DFT results

Compound; Symmetry; Case; Functional; Remark; Shortest vacancy–Ga distance [Å]; Zinc–vacancy separation for the 3 closest zinc atoms [Å]; Oxygen–vacancy separation for the 3 closest oxygen atoms [Å]
ZnInGaO4; R3m; V_O, ordered model, (1 Ga + 3 Zn)-coordinated O site, charge +2; r2SCAN meta-GGA; "a lower structure may have been missed; this charge state may not be the stable one"; 2.27; 2.41; 2.49